Simulation summary

| Crystal | Symmetry | System | Functional | Result |
|---|---|---|---|---|
| Au2 Ga1 Ti1 | P4/mmm | - | DFT-LDA | net magnetic moment μ 0.07 μB per atom |
| Al2 C3 Hf1 Ti4 | R-3m | neutral antisite aluminum on the carbon sublattice (next to 6 Ti), calculated in a cell of 40 atoms | r²SCAN+SOC | density of states within about 0.4 eV of the Fermi energy 0.360 states/eV per atom |
| CrSbS3 | Pnma | (001) surface, 12.5 Å film | DFT (PBEsol) | ionization potential (IP) 4.82 eV |
| Ni3GeTe2 | P63/mmc | sheet, 2 layers | r²SCAN+D3(BJ) | average nearest-neighbor distance 2.459 angstrom; thickness d from the bottommost to the topmost atom 13.28 angstrom; average spacing between neighboring layers 8.140 angstrom |